Calculated properties

[r²SCAN with HSE06's shift] Al2O3-HfO2-La2O3 glass (42.5 mol% HfO2 and 4.7 mol% La2O3, balance Al2O3) (remark: a learned potential made the glass): computed optical band gap E_g from the Tauc plot = 6.017 eV, n at 633 nm = 1.832
[r²SCAN with HSE06's shift] Ta2O5-La2O3-Al2O3 glass (23 mol% La2O3 and 17 mol% Al2O3, balance Ta2O5) (remark: a learned potential made the glass): computed optical band gap E_g from the Tauc plot = 4.833 eV, n at 633 nm = 2.040
[r²SCAN with HSE06's shift] Si0.5Se0.5 glass (remark: a learned potential made the glass; this method failed a lab check: Tauc gap, between like materials): computed optical band gap E_g from the Tauc plot = 1.872 eV
[r²SCAN with HSE06's shift] Ti0.73Hf0.27O2 glass (remark: a learned potential made the glass): computed optical band gap E_g from the Tauc plot = 4.109 eV, n at 633 nm = 2.302
[r²SCAN with HSE06's shift] amorphous Al65Ge22P8Si5 oxide (remark: a learned potential made the glass): computed optical band gap E_g from the Tauc plot = 5.475 eV, n at 633 nm = 1.666
[r²SCAN with HSE06's shift] Ta2O5-HfO2-GeO2 glass (21.8 mol% HfO2 and 10.1 mol% GeO2, balance Ta2O5) (remark: a learned potential made the glass): computed optical band gap E_g from the Tauc plot = 4.691 eV, n at 633 nm = 2.080
[r²SCAN with HSE06's shift] amorphous Si88P12 oxide (remark: a learned potential made the glass): computed optical band gap E_g from the Tauc plot = 7.937 eV, n at 633 nm = 1.493
[r²SCAN with HSE06's shift] Lu2O3-doped Ta2O5 glass (12 mol% Lu2O3) (remark: a learned potential made the glass): computed optical band gap E_g from the Tauc plot = 4.640 eV, n at 633 nm = 2.118